Calculated properties

| formula | system | theory | net spin on the atom (in its Voronoi cell) [electrons] |
|---|---|---|---|
| monoclinic HfO₂ | Y–Nb complex (Y_Hf–Nb_Hf), charge -1, spin 1/2, about C1 symmetry, nucleus: Hf with 7 O at 2.01 to 2.28 Å, 3.4 Å from the atom with the most spin | r2SCAN on HSE06 geometries | 0.008 |
| A-La₂O₃ | N–N complex (N_O–N_O), charge +3, spin 1/2, on the O site with 4 La at a mean 2.39 Å and the O site with 4 La at a mean 2.39 Å, about Ci symmetry, nucleus: La with 6 O at 2.34 to 2.64 Å and 1 N at 2.99 Å, 2.99 Å from the atom with the most spin, mean of 2 alike | DD-PBE0 on HSE06 geometries | 0.000 |